* Al3B2Sb5 (I-4m2): r²SCAN average volume per atom 24.7 Å³ per atom
* CaLaIrZn (Amm2), -2.25% uniaxial strain along [001]: r²SCAN calculated Eg 0.00 eV